DFT results

* Zn2ScGe (P4/mmm): DFT (PBE) volume 16.8 Å³/atom
* GaPtMn2 (Pmmm), -2% uniaxial strain along [010]: DFT (PBEsol) longest distance from Mn to its first shell of neighbours 2.764 Å, mean transverse strain 0.771 %
* B1 LiF, at 20 GPa: DFT (PBEsol) mean electron effective mass 1.05 m_e
* Ru3VZr2Si3 (Amm2), +4.5% uniaxial strain along [001], other dimensions held: DFT (PBEsol) net magnetic moment 0.14 μB/atom
* B2 RuV (Pm-3m), +2% biaxial strain in the (001) plane, other dimensions held: r2SCAN meta-GGA calculated band gap 0.00 eV; vs measured: unstrained RuV (CsCl type, Pm-3m): band gap = 0 eV (a metal, no gap)
* GeZn2O3 (P63mc): MACE-MPA-0 (machine-learned potential) formation energy -1.31 eV/atom
* WNbS2Se2 (P-6m2): PET-OMat-S (machine-learned potential) (remark: doubtful: it includes the strain energy of another functional's geometry) formation energy -0.75 eV/atom
* SnCu2S3 (Cm), +2% uniaxial strain along [100]: DFT-LDA density of states within about 0.4 eV of the Fermi level 0.351 states/eV per atom
* NbTiN2 (Pmm2): vdW-DF-cx volume 10.2 Å³/atom
* L21 SnFe2Ti, -1% biaxial strain in the (001) plane: DFT (PBEsol) density 8.805 g/cm³, mean distance to the nearest neighbour 2.574 Å, shortest distance from Sn to its first shell of neighbours 2.574 Å, longest distance from Sn to its first shell of neighbours 2.574 Å, strain normal to the (001) plane 0.765 %
* ZnSn2GeO4 (Cm): HSE06@PBE calculated band gap 2.07 eV
* ordered Sn0.5Si1.5GeC (Pm), at 10 GPa: GFN1-xTB (tight binding) (remark: doubtful: it relaxed to a cell whose proportions differ from the given one's by over 8%) volume 14.7 Å³/atom
* ordered Hf0.5Ti0.5O2 (P-4m2): GW (G0W0 from PBE) calculated band gap 3.92 eV; vs measured: Hf0.5Ti0.5O2 (orthorhombic, Pbcn): optical gap = 3.42 eV (film, as deposited, indirect allowed transition, XPS Hf:Ti 0.48:0.52, optical absorption)
* ordered Sr0.25Ca0.75F2 (Pm-3m): GW (G0W0 from PBE) calculated smallest direct gap 10.48 eV
* Sb3Ga2P4As (R3m): LAK (remark: doubtful: it includes the strain energy of another functional's geometry) formation energy 0.02 eV/atom
* Heusler SnMnNi2 (Fm-3m): DFT (PBEsol) density of states within about 0.2 eV of the Fermi level 0.654 states/eV per atom, mean Fermi velocity 4.462 10⁵ m/s, spin polarisation near the Fermi level -25.80 %, largest spin moment on one atom 3.565 μB
* ordered Cd0.5Zn0.5S (P3m1), -1.5% biaxial strain in the (0001) plane: r2SCAN meta-GGA volume 22.0 Å³/atom
* Ti2HfMg (Pmm2), at 8 GPa: MACE-MPA-0 (machine-learned potential) volume 18.0 Å³/atom
* TaVN2 (P-6m2), P-6m2 order with 33% unlike pairs: optB88-vdW volume 11.4 Å³/atom
* CuPt-ordered In0.5Ga0.5As (R3m): r2SCAN meta-GGA elastic constant C44 31.86 GPa, Poisson's ratio (Hill average) 0.263, Vickers hardness (empirical estimate) 5.313 GPa, longitudinal speed of sound in a polycrystal 4.493 km/s, transverse speed of sound in a polycrystal 2.549 km/s, elastic Debye temperature 286.2 K
* Ga2InAs3 (Imm2), +1% biaxial strain in the (010) plane: DFT (PBEsol) (remark: without LO-TO splitting) highest zone-center phonon frequency 253 cm-1
* A15 Mo3Si (Pm-3n), +3% shear strain between [110] and [001]: DFT-LDA (remark: doubtful) density of states within about 0.2 eV of the Fermi level 0.489 states/eV per atom
* ordered W0.75Mo0.25Se2 (Pmm2): PBE+D3(BJ) volume 19.8 Å³/atom
* Pt6ZrSi6 (P6/mmm), at 10 GPa: DFT (PBE) (remark: doubtful) density of states within about 0.4 eV of the Fermi level 0.451 states/eV per atom